1. clean Ru(0001), ordered monolayer of the carboxylic acid C19H38O2 (R-COOH → RCOO* + ½ H2, R = octadecyl): BEEF-vdW on rev-vdW-DF2 geometries (remark: this kind of calculation missed its lab check) surface density that minimises the energy per adsorbed molecule (3.97, 4.54 and 5.29 compared) 5.29 molecules/nm²
2. bare Rh(111), ordered monolayer of the carboxylic acid C12H25NO2 (R-COOH → RCOO* + ½ H2, R = 11-aminoundecyl): rev-vdW-DF2 (remark: this kind of calculation missed its lab check) surface density that minimises the energy per adsorbed molecule (4.02, 4.6 and 5.36 compared) 4.02 molecules/nm²
3. bare Ag(111), ordered monolayer of the phosphonic acid C6H7O3P (R-PO(OH)2 → RPO3H* + ½ H2, R = phenyl): rev-vdW-DF2 (remark: this kind of calculation missed its lab check) surface density that minimises the energy per adsorbed molecule (3.47, 3.97 and 4.63 compared) 4.63 molecules/nm²
4. adsorbate-free NiAl(110), ordered monolayer of the carboxylic acid C3H6O2 (R-COOH → RCOO* + ½ H2, R = ethyl): optB88-vdW on rev-vdW-DF2 geometries (remark: this kind of calculation missed its lab check) energetically most favourable coverage on a per-molecule basis, of 3.46 and 4.33 4.33 molecules/nm²
5. clean Au(111), ordered monolayer of the sulfonic acid C12H26O3S (R-SO3H → RSO3* + ½ H2, R = dodecyl): BEEF-vdW on rev-vdW-DF2 geometries (remark: this kind of calculation missed its lab check; without the herringbone reconstruction) surface density that minimises the energy per adsorbed molecule (3.43, 3.92 and 4.58 compared) 3.43 molecules/nm²
6. bare tetragonal SrTiO3(001), SrO-ended, ordered monolayer of the amine C6H7N (R-NH2 → RNH2*, R = phenyl): optB88-vdW on rev-vdW-DF2 geometries (remark: this kind of calculation missed its lab check; at one density or more, protons moved, so the layer isn't quite the equation's product) surface density that minimises the energy per adsorbed molecule (2.2, 3.3 and 4.95 compared) 2.20 molecules/nm²
7. adsorbate-free RuAl(110), ordered monolayer of the alkyne C14H26 (R-C≡CH → RCC* + ½ H2, R = dodecyl): BEEF-vdW on rev-vdW-DF2 geometries (remark: this kind of calculation missed its lab check; r2SCAN+rVV10's magnetism here may be an artefact) surface density that minimises the energy per adsorbed molecule (3.19, 3.99 and 5.32 compared) 3.99 molecules/nm²
8. clean Ta-terminated θ-TaN(0001), ordered monolayer of the carboxylic acid C19H38O2 (R-COOH → RCOO* + ½ H2, R = octadecyl): optB88-vdW on rev-vdW-DF2 geometries (remark: this kind of calculation missed its lab check; at one density or more, a carboxylate has bent over, and binds through its carbon too; at one density or more, a packing with broken molecules is lower, so the layer may not last) surface density that minimises the energy per adsorbed molecule (3.84, 4.48 and 5.38 compared) 3.84 molecules/nm²
9. clean Re(0001), ordered monolayer of the carboxylic acid C11H5F17O2 (R-COOH → RCOO* + ½ H2, R = 1H,1H,2H,2H-perfluorodecyl): BEEF-vdW on rev-vdW-DF2 geometries (remark: this kind of calculation missed its lab check) surface density that minimises the energy per adsorbed molecule (2.54, 3.05 and 3.81 compared) 3.05 molecules/nm²
10. clean TiO<sub>2</sub> anatase (101), ordered monolayer of the sulfonic acid C10H5F17O3S (R-SO3H → RSO3* + H*, R = 1H,1H,2H,2H-perfluorodecyl, H* on a surface anion): rev-vdW-DF2 (remark: this kind of calculation missed its lab check) surface density that minimises the energy per adsorbed molecule (2.07, 2.58 and 3.45 compared) 2.58 molecules/nm²
11. clean rutile SnO<sub>2</sub>(110), ordered monolayer of C6H6O (R-OH → RO* + H*, R = phenyl, H* on a surface anion): r2SCAN+rVV10 on rev-vdW-DF2 geometries (remark: this kind of calculation missed its lab check; sensitive to the slab's thickness) surface density that minimises the energy per adsorbed molecule (2.33, 3.11 and 4.66 compared) 2.33 molecules/nm²
12. bare WC(0001), ending in W, ordered monolayer of the phosphonic acid C4H11O3P (R-PO(OH)2 → RPO3H* + ½ H2, R = butyl): BEEF-vdW on rev-vdW-DF2 geometries (remark: this kind of calculation missed its lab check) surface density that minimises the energy per adsorbed molecule (3.42, 3.9 and 4.55 compared) 4.55 molecules/nm²
13. adsorbate-free GaN(10-10), ordered monolayer of the phosphonic acid C12H24F3O3P (R-PO(OH)2 → RPO3H* + H*, R = 12,12,12-trifluorododecyl, H* on a surface anion): optB88-vdW on rev-vdW-DF2 geometries (remark: this kind of calculation missed its lab check; at one density or more, protons moved, so the layer isn't quite the equation's product) surface density that minimises the energy per adsorbed molecule (2.43, 3.04 and 4.06 compared) 3.04 molecules/nm²
14. bare ZnO(10-10) in the wurtzite structure, ordered monolayer of the carboxylic acid C13H23F3O2 (R-COOH → RCOO* + H*, R = 12,12,12-trifluorododecyl, H* on a surface anion): r2SCAN+rVV10 on rev-vdW-DF2 geometries (remark: this kind of calculation missed its lab check) surface density that minimises the energy per adsorbed molecule (2.39, 2.98 and 3.98 compared) 2.98 molecules/nm²
15. bare Ta(110), ordered monolayer of the carboxylic acid C12H24O2 (R-COOH → RCOO* + ½ H2, R = undecyl): optB88-vdW on rev-vdW-DF2 geometries (remark: this kind of calculation missed its lab check; at one density or more, a carboxylate has bent over, and binds through its carbon too) surface density that minimises the energy per adsorbed molecule (3.72, 4.35 and 5.21 compared) 3.72 molecules/nm²
16. clean Nb(110), ordered monolayer of the carboxylic acid C9H18O2 (R-COOH → RCOO* + ½ H2, R = octyl): r2SCAN+rVV10 on rev-vdW-DF2 geometries (remark: this kind of calculation missed its lab check; at one density or more, a carboxylate has bent over, and binds through its carbon too) surface density that minimises the energy per adsorbed molecule (3.72, 4.34 and 5.21 compared) 3.72 molecules/nm²
17. clean Ni(111), ordered monolayer of the phosphonic acid C8H19O3P (R-PO(OH)2 → RPO3* + H2, R = octyl): BEEF-vdW on rev-vdW-DF2 geometries (remark: this kind of calculation missed its lab check) surface density that minimises the energy per adsorbed molecule (3.21, 3.85 and 4.81 compared) 3.21 molecules/nm²
18. uncoated beta-Ga<sub>2</sub>O<sub>3</sub>(010), ordered monolayer of the sulfonic acid C18H38O3S (R-SO3H → RSO3* + H*, R = octadecyl, H* on a surface anion): rev-vdW-DF2 (remark: this kind of calculation missed its lab check) surface density that minimises the energy per adsorbed molecule (1.46, 2.91 and 4.37 compared) 1.46 molecules/nm²
19. clean Al(111), ordered monolayer of the carboxylic acid C7H6O2 (R-COOH → RCOO* + ½ H2, R = phenyl): BEEF-vdW on rev-vdW-DF2 geometries (remark: this kind of calculation missed its lab check) surface density that minimises the energy per adsorbed molecule (3.63, 4.15 and 4.84 compared) 4.15 molecules/nm²
20. adsorbate-free AlN(10-10), ordered monolayer of the phosphonic acid C11H23O3P (R-PO(OH)2 → RPO3H* + H*, R = undec-10-enyl, H* on a surface anion): BEEF-vdW on rev-vdW-DF2 geometries (remark: this kind of calculation missed its lab check; at one density or more, protons moved, so the layer isn't quite the equation's product; at one density or more, the molecules pull a cation off the surface, and may etch it) surface density that minimises the energy per adsorbed molecule (2.59, 3.24 and 4.32 compared) 3.24 molecules/nm²
21. adsorbate-free RuO<sub>2</sub>(110), ordered monolayer of the alcohol C12H26O (R-OH → RO* + H*, R = dodecyl, H* on a surface anion): rev-vdW-DF2 (remark: this kind of calculation missed its lab check; r2SCAN+rVV10's magnetism here may be an artefact; at one density or more, protons moved, so the layer isn't quite the equation's product; at one density or more, without spin, though the layer may be magnetic) surface density that minimises the energy per adsorbed molecule (2.55, 3.4 and 5.1 compared) 2.55 molecules/nm²
22. clean rutile GeO<sub>2</sub>(110), ordered monolayer of the phosphonic acid C6H7O3P (R-PO(OH)2 → RPO3H* + H*, R = phenyl, H* on a surface anion): r2SCAN+rVV10 on rev-vdW-DF2 geometries (remark: this kind of calculation missed its lab check; sensitive to the slab's thickness; at one density or more, not every molecule is bonded to the surface; at one density or more, protons moved, so the layer isn't quite the equation's product; at one density or more, a proton has passed between the heads, so the equation gives their average form) surface density that minimises the energy per adsorbed molecule (2.8, 3.74 and 4.2 compared) 2.80 molecules/nm²
23. 4H-SiC(0001), with one OH on each top Si atom, ordered monolayer of the silanetriol C6H7F9O3Si (O-H* + R-Si(OH)3 → O-Si(OH)2R* + H2O, R = 1H,1H,2H,2H-perfluorohexyl): rev-vdW-DF2 (remark: this kind of calculation missed its lab check; on the hexagonally stacked one of this polytype's two terraces; the silanes aren't cross-linked) surface density that minimises the energy per adsorbed molecule (2.44, 3.05 and 3.49 compared) 3.05 molecules/nm²